First-principles data

AlMe2(OiPr) adsorbed on fluorinated anatase TiO2(101), with 5.2 terminal F and 5.2 bridging F per nm², molecular adsorption, coverage 0.86 nm⁻² by r²SCAN+rVV10 → minimum O-Ti distance between adsorbate O and surface Ti 1.96 Å, minimum Al-F distance between adsorbate Al and surface F 1.81 Å, largest change in Al–O bond distance upon adsorption 0.176 Å, largest change in C–O bond distance upon adsorption 0.054 Å, largest change in C–H bond distance upon adsorption -0.011 Å